DFT results

formula	space group	case	functional	remark	result
fifth transition state in the aqueous cleavage of the Si-N bond of Si(NH2)3-N(CH3)2 (a cluster model of SiCN) by water (helped by H3PO4)	-	3 further explicit waters, etchant at 1 mol/L, associative path; at this point: H transfer	ωB97M-V/SMD//B3LYP-D4	-	Si–N(leaving group) Wiberg bond index 0.44; central Si atomic charge (IAO) 1.74 e; leaving N atom charge (IAO) -0.48 e
L12 Ir3Zr	#221	single-crystalline, specularity parameter p = 0, average over crystal orientations	r2SCAN+SOC + a Boltzmann size-effect model	not checked against measurements; its bulk resistivity comes from a calculation that missed its lab check	film resistivity ρ at t = 5 nm, T = 295 K 20.6 μΩ cm; film resistivity ρ at t = 10 nm, T = 295 K 16.3 μΩ cm; film resistivity ρ at t = 20 nm, T = 295 K 13.9 μΩ cm; film resistivity ρ at t = 50 nm, T = 295 K 12.5 μΩ cm
rutile (O2Ti)	-	C replacing O (CO)	DD-RSH-CAM	this charge state isn't settled	nearest-neighbor C-O distance (charge state +6) 1.26 Å; C displacement from the ideal lattice site, charge state +6 2.22 Å; nearest-neighbor C-Ti distance (charge state -2) 1.88 Å; C displacement from the ideal lattice site, charge state -2 0.02 Å
amorphous indium gallium zinc oxide with an atomic ratio of In:Ga:Zn = 1:3:6	-	Zn atom (bonded to 4 O; 3.48 Å from the defect) at an O vacancy holding one H (charge -1; as H on metal; the missing O was bonded to 1 In and 2 Zn; nearest metals Zn at 1.8 Å, In at 2.1 Å, Zn at 2.8 Å, Zn at 2.8 Å and Zn at 3.0 Å)	r2SCAN	such values missed their lab check; a learned potential made the glass; it may ionize in a larger cell; metals trap two of the electrons, and in HSE06 such forms are almost never as stable as charge +1	C_Q(⁶⁷Zn) 24.7 MHz; asymmetry parameter of the nuclear quadrupole interaction 0.51
Pt	#225	Cu impurity on the (111) surface, vicinal (332) face without reconstruction, 12.8 Å terraces separated by close-packed B ledges (triangular microfacets), one Cu solute per 8.3 Å of ledge, replacing an outermost-layer Pt atom at the foot of the ledge	PBEsol	converged only to about 0.04 eV	change in work function (Φ − Φ_clean) -0.04 eV
cassiterite (O2Sn)	-	Fe replacing Sn (FeSn), charge 0, spin 2, about D2h symmetry, nucleus: Sn with 6 O at 2.05 to 2.12 Å, 3.7 Å from the atom with the most spin, mean of 4 alike	r2SCAN on HSE06 geometries	-	net spin within the atom's Voronoi cell 0.002 electrons
amorphous InGaZnO4 cooled from the melt at 3 K/ps	-	O atom (bonded to 1 In and 3 Zn; 2.98 Å from the defect) at an O vacancy (charge 0; the missing O was bonded to 1 In, 1 Ga and 1 Zn; nearest metals In at 1.7 Å, Zn at 2.0 Å, Ga at 2.1 Å, Zn at 2.8 Å and Ga at 3.1 Å)	LAK on r2SCAN geometries	such values missed their lab check; a learned potential made the glass; it may ionize in a larger cell	¹⁷O quadrupole coupling constant (C_Q) -3.38 MHz
GeLuPd2	#62	crystal structure from r²SCAN, lattice constants ordered c < b < a	r2SCAN + Boltzmann transport with a constant mean free path	not checked against measurements	Δρ⊥/ρ0 (orbital, averaged over three axes, Bλ = 100 T·nm) 2.6 %; Δρ⊥/ρ0 (orbital, averaged over three axes, Bλ = 1000 T·nm) 66 %; orbital Δρ/ρ (B ∥ I, three-axis average, Bℓ = 100 T nm) 1.3 %; orbital Δρ/ρ (B ∥ I, three-axis average, Bℓ = 1000 T nm) 22 %
one Au adatom on free-standing monolayer h-BN with a tetravacancy (one N and its three neighbours removed) with O substituted at all 6 rim sites	-	-	HSE06+rVV10 on r2SCAN+rVV10 geometries	not checked against measurements	penetration barrier through the sheet from the landing site 1.15 eV
β-Si3N4(0001) with 6.0 NH2 and 6.0 NH per nm²	-	surface N atom (bonded to 2 Si, and to Si of the adsorbate; 1.4 Å below the adsorbate-free surface's top heavy atom) beside the adsorbed product of the step N-H* + N-SiH3* → (N)2SiH2* + H2 (earlier: SiH3(NiPr2) binds at N-H and loses NiPr2 as HNiPr2), coverage 0.67 per nm²	r2SCAN+rVV10	the product may have lower forms	N–Si bond length 1.74 Å; distance from surface N to the bonded Si atom of the adsorbate 1.76 Å
anatase TiO2 supercell of 12 formula units containing 3 substitutional Ga (Ti site) and 1 interstitial Ga	-	lowest-energy config. found, stress σ = 0, s.g. P1	r2SCAN+rVV10	not checked against measurements	O-projected weight of the valence band edge 0.96; Ti-projected weight of the conduction band edge 0.92; O-projected weight of the conduction band edge 0.07
HfO2	Pca21	F on O's site, on the O site with 3 Hf neighbours at a mean 2.10 Å, net spin 1 μB at charge 0 and 0 μB at charge -1, in a metastable form at charge 0	HSE06	one charge is never the lowest (negative U); such barriers missed their lab check, and real ones can be far lower	ΔEb for electron capture, q = 0 (classical, from potential energy curves along the configuration coordinate) 0.03 eV; Marcus barrier height for electron trapping at the defect with charge 0 0.04 eV
a-SiOCN containing 11 at.% H (Si40O40N18C10H14 cell)	-	reaction Si-N + HF → Si-F + H-N of one molecule with one Si-N bond, at one 1.75 Å bond picked for a low product, with the attacked Si bonded to 2 O and 2 N, and the leaving N to 3 Si at angles of 125° and 126° to the bond, before the molecule comes	r2SCAN+rVV10	the glass is a bond-switching model	net Bader charge of the silicon atom under attack 3.18 e; net Bader charge on the departing N -2.29 e
Ga/Ta co-doped tetragonal Hf0.5Zr0.5O2 (P42/nmc) with 6.25% Ga and 6.25% Ta on the cation sites	-	0 GPa, Hf14Zr14Ga2Ta2O64 quasirandom supercell, single configuration	r2SCAN+rVV10	this method missed its lab check	energy relative to the polar orthorhombic Pca2_1 phase 20.9 meV per formula unit
gaseous TiCl2(NH3)	-	name: amminedichlorotitanium	PBE0-D3(BJ)//ωB97X-D3(BJ)	the singlet is spin-contaminated, so the true gap is probably about twice this	triplet-to-singlet electronic energy change 0.38 eV
AlHI* dissociation to AlH* + I* on the RhAl(110) surface exposing both Al and Rh	-	-	harmonic transition-state theory on rev-vdW-DF2	this method missed its lab check on barriers; a bond is so stretched that an adsorbate may be little more than its pieces	base-10 logarithm of the forward reaction rate constant in s⁻¹ at 200 °C 6.8; base-10 logarithm of the forward reaction rate constant in s⁻¹ at 300 °C 7.8; base-10 logarithm of the forward reaction rate constant in s⁻¹ at 400 °C 8.4
CH2CHCHCH2/Ir(211)	-	-	rev-vdW-DF2	-	d(C_ads–Ir_surf), shortest 2.15 Å; maximum C–C bond distance in the adsorbate 1.48 Å
AlSb	#216	1/6[11-2](111) slip, glide set, electron-doped to 10×10²⁰ e⁻/cm³	LDA on r2SCAN geometries	not checked against measurements	unstable stacking fault energy γ_usf with relaxation only normal to the slip plane 1096 mJ/m²; generalized stacking fault energy (GSFE) at the end of the slip path, relaxed only normal to the fault plane 16.4 mJ/m²
the gas-phase dissociation IrO2Cl → IrOCl + O	-	-	CCSD(T)//ωB97X-D3(BJ)	not checked against measurements; some of this molecule's thresholds have a large triples correction; spin-contaminated	ΔE_diss(0 K) 4.84 eV
amorphous WO3 with 4.1 OH/nm² (model of the native oxide on W)	-	reaction Mo(C6H6)2 → Mo(C6H6)* + C6H6, in-plane cell area 1.46 nm²	optB88-vdW//r2SCAN+rVV10	r2SCAN+rVV10 missed its lab check on barriers; a lower path may exist; an electron probably moves on adsorption; from a constrained structure, not a true saddle; may be too low, as electrons probably enter the slab's coarsely sampled conduction band; one patch of a glass that a learned potential made; the adsorbed molecule is an ion	surface reaction barrier starting from the adsorbed state 0.98 eV
Al site occupied by La in a stack of amorphous Al2O3 between two W(110) contacts with an extra 6.2 O per nm²	-	interface 1, 2.9 Å from the electrode's outer plane, site bound to 4 O, 8.8×10¹³ /cm²	PBEsol	one site in one model; includes a wider rearrangement of the stack; only its sign was checked against measurements	electron Schottky barrier shift (positive if the effective work function rises) 0.25 eV
gas-phase dissociative electron attachment e⁻ + Mo(cod)(CO)4 → Mo(cod)(CO)3⁻ + CO	-	cod: 1,5-cyclooctadiene	PBE0-D3(BJ)//ωB97X-D3(BJ)	not checked against measurements	thermochemical threshold at 0 K 0.19 eV
amorphous SiO2 with 4.1 OH per nm²	-	(dimethylamino)dimethyl(3,3,3-trifluoropropyl)silane adsorbed, 1.45 nm² cell, gas at 10 Pa	transition-state theory on rev-vdW-DF2//r2SCAN+rVV10	not checked against measurements; one patch of a glass that a learned potential made; the slab has a lower form	log10 θeq of the intact molecule at 250 °C, neglecting reactions -5.3
appearance of I⁺ from gaseous SiF2BrI under electron impact (co-products: SiF2Br + 2 e⁻)	-	-	ωB97M-V//ωB97X-D3(BJ)	not checked against measurements	thermochemical threshold at 0 K 13.55 eV